The point defect V(Mg)× (next to 3 Rh) in Ba₄Mg₂RhCu (space group P6̄m2, #187) (periodic cell with 32 atoms) was studied in WC, where its density of states within about 0.4 eV of the Fermi level equals 0.650 states/eV per atom. ordered Na₀.₂₅Li₀.₇₅O (space group C2/m, #12) was studied in GGA-PBEsol, where its volume equals 9.5 Å³ per atom. Ni₂AuSn (space group I4/mmm, #139) was studied in HSE, where its computed band gap equals 0.00 eV. Within HSE06+D3, a sheet of HBiSe2O6 (space group Cc) (2 layers) is found to have a computed band gap of 4.79 eV.